DFT results

formula & case & functional & remark & avg. O Born effective charge (BEC, aa component) [e] & mean Born effective charge Z*$_{bb}$ of O [e] & mean cc component of the Born effective charge tensor of O [e] & avg. H Born effective charge (BEC, aa component) [e] & mean Born effective charge Z*$_{bb}$ of H [e] & mean cc component of the Born effective charge tensor of H [e] \\
\hline
perovskite SrZrO$_3$ supercell of 8 formula units with 1 Sr removed and 2 H added interstitially & lowest-energy ordering sampled, stress-free Pm structure, pseudocubic axes labeled so that a ≤ b ≤ c & PBEsol on r2SCAN+rVV10 geometries & not checked against measurements & -2.74 & -2.76 & -2.60 & 0.41 & 0.37 & 0.42 \\